Calculated properties

tetragonal U2N2ICl (space group #99) | r2SCAN+rVV10 (remark: the magnetic order is undecided) | net magnetic moment μ 0.67 μB per atom